Simulation summary

wurtzite GaN (P6_3mc), magnesium at the gallium position next to a fluorine interstitial (Mg_Ga–F_i), lowest-energy configuration for each charge state
functional: DD-r2SCAN
remark: not checked against measurements
ε(2−/−) − Ev: 1.65 eV
pressure coefficient of the energy separation from the VBM up to the (-1/-2) level: -3 meV/GPa
∂(E_CBM − ε(-1/-2))/∂P: 41 meV/GPa

gas-phase dissociative ionization e⁻ + Me2NNH2 → CH3NNH2⁺ + CH3 + 2 e⁻, parent molecule: 1,1-dimethylhydrazine
functional: ωB97M-V//ωB97X-D3(BJ)
thermodynamic threshold energy at 0 K: 9.67 eV

InGaZnO4 in a low-density amorphous state at 4.75 g/cm³, O atom (bonded to 2 In and 1 Ga; 1.75 Å from the defect) at interstitial H (charge -1; as a hydroxyl; nearest metals Zn at 2.3 Å, Ga at 2.3 Å, In at 2.6 Å, In at 2.8 Å and In at 2.8 Å)
functional: r2SCAN meta-GGA
remark: not checked against measurements; a learned potential made the glass; it may ionize in a larger cell; metals trap two of the electrons, and in HSE06 such forms are almost never as stable as charge +1; includes a lasting rearrangement of the glass; without the cell's charged background, about 0.2 eV higher per unit of positive charge; with the core hole its sign may differ
initial-state contribution to the O 1s binding energy shift from the average over O atoms in the defect-free film: -0.23 eV
O 1s BE shift (initial state only, same atom, defective minus pristine): -0.04 eV

SnO2 (P42/mnm) with S on 2.08% of the O sites (1.1×10²¹ cm⁻³), periodic array of neutral dopants, at the undoped r2SCAN lattice, site symmetry m, no spin-orbit coupling
functional: HSE06 on r2SCAN geometries
remark: not checked against measurements; another form is close in energy, and other methods may prefer it
host-band free-carrier density normalised to the dopant density: 0.00

gaseous Ru(NH2)2, name: diamidoruthenium
functional: CCSD(T)//ωB97X-D3(BJ)
remark: not checked against measurements; a structure keeps a stray imaginary mode
VDE of the anion: 1.29 eV

gas-phase dissociative electron attachment e⁻ + Hguan → (CH3)2NC(NH)NCH(CH3)2 + iPr⁻, parent molecule: N,N'-diisopropyl-N'',N''-dimethylguanidine
functional: B2GP-PLYP-D3(BJ)//ωB97X-D3(BJ)
remark: not checked against measurements
thermodynamic threshold energy at 0 K: 3.67 eV

Rh(C2H5)(PF3)2(ads) → Rh(C2H4)(PF3)2(ads) + H(ads) on RhAl(110) with mixed Al/Rh termination
functional: r2SCAN+rVV10//rev-vdW-DF2
remark: this method puts whole depositions too far uphill
surface reaction energy ΔE, each adsorbate in its own cell: -0.39 eV

non-crystalline In–Ga–Zn oxide with [In]:[Ga]:[Zn] = 4:2:3, O atom (neighbours Ga at 1.90 Å (which has 4 O), Ga at 1.99 Å (4 O), In at 2.19 Å (5 O), In at 2.54 Å (5 O); 2.11 Å from the defect) at an O vacancy (charge +2; the missing O was bonded to 3 In; nearest metals In at 2.3 Å, In at 2.4 Å, In at 2.7 Å, Ga at 3.0 Å and Zn at 3.1 Å), spectral broadening 1 eV, measured ZnO peak used as the energy calibration standard
functional: r2SCAN with half a core hole
remark: such values missed their lab check; a learned potential made the glass; includes a lasting rearrangement of the glass
X-ray absorption onset E_onset at the O K edge (0.25 Mb criterion): 531.64 eV
center of mass of the O K-edge XAS spectrum between 528 and 548 eV: 538.86 eV
position of the 1st of 3 absorption peaks at the O K edge: 533.9 eV
photon energy of O K-edge absorption peak 2 of 3: 538.4 eV
O K-edge XANES peak position (peak 3 of 3): 546.3 eV

Cl-terminated m-HfO2(-111) (9.2 Cl nm⁻²), reaction Hf* + pyridine(g) → Hf(py)* (py = pyridine) at a top Hf atom (originally bonded to 4 O and 3 Cl), lateral cell area of 1.31 nm²
functional: rev-vdW-DF2//r2SCAN+rVV10
remark: not checked against measurements; includes the strain of a crowded layer; may include a rearrangement of the surface
reaction energy of the ligand uptake step: -1.95 eV

aqueous oxidation of the Si-Si bond of Si(SiH3)2(OH)-SiH3 (a cluster model of silicon) by H2O2 with H3O⁺, one-step oxidation mechanism, with 3 additional explicit waters, etchant as a preformed complex at 1 M
functional: ωB97M-V/C-PCM//B3LYP-D4
remark: this method missed its lab check
overall free-energy barrier ΔG‡ (25 °C, largest climb from the reactants or any earlier minimum): 112.1 kJ mol⁻¹
common logarithm of the transition-state theory (TST) rate per bond per second with 1 molar pre-associated etchant at 25 °C: -6.8

CaPt2 (P63/mmc), r2SCAN structure
functional: PBEsol + Boltzmann transport with a constant mean free path
remark: the same calculation in r2SCAN missed its lab check
apparent carrier conc. n_Hall at 295 K (from magnitude of avg. RH): 1.42 ×10²² cm⁻³
Hall mobility at 295 K normalized to a 1 nm mean free path: 2.20 cm²/(V s)

gas-phase reaction GaH2Br → GaHBr + H
functional: a collision-limit estimate on CCSD(T)//PBE0-D3(BJ)
remark: not checked against measurements
log10 of the upper-bound first-order rate constant (s⁻¹) in the high-pressure limit at 200 °C: -19.6
log10 of the upper-bound first-order rate constant (s⁻¹) in the high-pressure limit at 300 °C: -13.2
log10 of the upper-bound first-order rate constant (s⁻¹) in the high-pressure limit at 400 °C: -8.7

SiOCH model surface of methylated a-SiO2 (2.8 Si-CH3/nm², 1.4 OH/nm²), SiH3Cl adsorbed, lateral cell area: 1.45 nm²
functional: transition-state theory on ωB97M-V//r2SCAN+rVV10
remark: not checked against measurements; one patch of a glass that a learned potential made; the slab may have a lower form
Arrhenius activation energy for molecular desorption (250 °C): 0.36 eV
base-10 logarithm of the rate constant for desorption of the intact molecule in s⁻¹ at 150 °C: 11.0
base-10 logarithm of the rate constant for desorption of the intact molecule in s⁻¹ at 250 °C: 11.8
base-10 logarithm of the rate constant for desorption of the intact molecule in s⁻¹ at 350 °C: 12.3
base-10 logarithm of the rate constant for desorption of the intact molecule in s⁻¹ at 450 °C: 12.7

the reaction cyclo[CH(O)CHCHCHCH]* → (Cp)* + O* on Mo(321)
functional: RPBE//rev-vdW-DF2
remark: not checked against measurements
surface reaction energy ΔE, each adsorbate in its own cell: -2.06 eV

reaction Mo((CH3)3CN)N* → MoN* + (CH3)3CN* on Mo/N-terminated β-Mo2N(001)
functional: harmonic transition-state theory on optB88-vdW//rev-vdW-DF2
remark: the same calculation in rev-vdW-DF2 missed its lab check on barriers
base-10 logarithm of the per-site reverse rate constant in s⁻¹ at 300 °C and unit coverages: 8.2

initially bare TiN(100), after adsorbing 22.4 H per nm², reaction 1/2 H2(g) → H(surface), 0.71 nm² cell
functional: RPBE//r2SCAN+rVV10
remark: not checked against measurements; a rebuilt layer, which a real surface needn't reach
average reaction energy from zero to this coverage: 0.12 eV
mean energy change of the reaction on going from 16.8 nm⁻² to this coverage: 0.14 eV

the aqueous cleavage of the Si-Ge bond of SiH2(OH)-Ge(GeH3)3 (a cluster model of SiGe) by OH⁻, 3 further explicit waters, etchant at 1 mol/L, associative path
functional: PBE0-D3(BJ)/SMD//B3LYP-D4
remark: this method missed its lab check; ωB97M-V's barriers for Ge and SiGe are far above those from measured etch rates
overall free-energy barrier ΔG‡ (25 °C, largest climb from the reactants or any earlier minimum): 59.2 kJ mol⁻¹
per-bond log10 TST rate (rate in s⁻¹) for 1 M etchant at T = 25 °C: 2.4

clean (100) surface of tungsten, one impact of a neutral 25 eV He atom, normally incident, aimed 0.77 Å from a top-layer W atom and 1.23 Å from one 1.5 Å deep, substrate temperature 0 K, depths relative to the highest substrate atom, negative above it
functional: r2SCAN molecular dynamics
remark: one trajectory, not a mean
depth of the projectile at t = 12.6 fs: -0.32 Å
depth of the projectile at t = 14.6 fs: -0.21 Å
depth of the projectile at t = 18.5 fs: -0.10 Å
depth of the projectile at t = 20.1 fs: -0.13 Å
depth of the projectile at t = 27.5 fs: -0.78 Å
depth of the projectile at t = 31.7 fs: -1.80 Å

diamond (C), substitutional gallium (GaC)
functional: r2SCAN with HSE06 band edges
remark: a further charge may be stable; this method missed its lab check
highest stable charge q: 0.00 e
lowest thermodynamically stable charge state: -1 e

F-terminated amorphous Al2O3 (7.2 F nm⁻²), C atom (bonded to 3 H and C) of intact adsorbed EtSH, surface coverage 0.90 nm⁻²
functional: r2SCAN ΔSCF on r2SCAN+rVV10 geometries
remark: its lab check passed, but had no case like this; one small patch, and a learned potential made the glass; the surface is metastable, as it has a lower form; a bond of the surface opens
C 1s binding energy (referenced to the vacuum level of the adsorbate-free surface, calibrated to one measured line): 291.27 eV

bilayer MoS2 (0° twist, sliding from AbA BcB to AbA CaC), biaxially strained by -4%, stacking written from the bottom layer up, anion sites capitalized
functional: r2SCAN+rVV10
remark: not checked against measurements
maximum interlayer shear stress: 434 MPa
monolayer 2D elastic constant C11: 191.5 N/m
monolayer 2D elastic constant C12: 44.3 N/m

an O vacancy holding one H in amorphous In-Ga-Zn oxide (In:Ga:Zn = 2:1:3)
functional: r2SCAN meta-GGA
remark: a learned potential made the glass; not checked against measurements; leaves out levels buried in the valence band; some of its traps are shallow in r2SCAN, and may ionise in a larger cell
inter-site standard deviation of the occupied defect-state Kohn-Sham eigenvalue, charge -1: 0.26 eV

2×1-reconstructed Si0.5Ge0.5(100) surface, one H on each dimer atom, after it has adsorbed 3.3 HF per nm², removal of one surface atom as SiF3(g), lateral cell area of 1.23 nm²
functional: RPBE//r2SCAN+rVV10
remark: not checked against measurements; a rebuilt layer, which a real surface needn't reach; an upper bound; one random arrangement of the alloy
E_removal (easiest site found, any ligands from the surface): 2.40 eV

VSi2 (P6222), Pt on V's site
functional: DFT (PBEsol)
remark: not checked against measurements
formation energy relative to the most stable Pt site in the extreme V-rich limit, where a native defect has zero formation energy: 1.32 eV
formation energy relative to the most stable Pt site in the extreme Si-rich limit, where a native defect has zero formation energy: 0.00 eV
ΔEf relative to the most stable Pt site (midpoint chemical potentials): 0.00 eV